Crystal, Symmetry, Case, Theory, Result, measured
AlHf4C3, "P6_3/mmc, hexagonal", -0.5% (11-20) biaxial strain, r²SCAN, out-of-plane strain normal to (11-20) 0.225 %, -
MoPO5, C2/c, at 4 GPa, MS-PBEl, net spin moment 0.14 Bohr magnetons per atom, -
Ni2Cu2RhTa, "Imm2, orthorhombic", -, r²SCAN, bulk modulus B0 236 GPa, -
PtSbS, "P2_13, cubic", at a pressure of 4 GPa, HSE, average volume per atom 19.3 Å³ per atom, -
calcium ferrite-type CaAl2O4, "Pnma, orthorhombic", -, r2SCANh, calculated electronic band gap 6.43 eV, -
In4Pt3Pd, "Im-3m, cubic", "ε_[110] = +0.75%, uniaxial", HSE, calculated electronic band gap 0.00 eV, -
tetragonal CaTiO3, I4/mcm, -0.75% uniaxial strain along [001], mTASK, calculated lowest direct bandgap 3.378 eV, "unstrained CaTiO3 (orthorhombic perovskite, Pnma): smallest direct gap 3.5 eV (Gamma-Gamma, approximate)"
AlCoCa2O6, "C2/m, monoclinic", -, OFR2, net spin moment 0.20 Bohr magnetons per atom, -
lithium tetrathioantimonate (Li3SbS4), "I4/mmm, tetragonal", at a pressure of 1.5 GPa, r²SCAN, a 5.179 Å; lattice parameter c 10.21 Å; ρ 3.285 g/cm3; mean NN distance 2.499 Å; d_min(Li–first shell) 2.551 Å; largest Li–ligand distance in the first coordination shell 2.703 Å, -
Ta3NbCo8Ga4, Pm-3m, spins alternating (111) planes, GGA-PBEsol, net spin moment 0.00 Bohr magnetons per atom, -
Ga3Rh2Mg2, "C2/m, monoclinic", -, r²SCAN, "near-Fermi-level density of states (DOS, window half-width ≈ 0.2 eV) 0.327 states/eV per atom", -
Co2Pt2Rh3, R3m, -, GGA-PBEsol, formation energy 0.04 eV atom⁻¹, -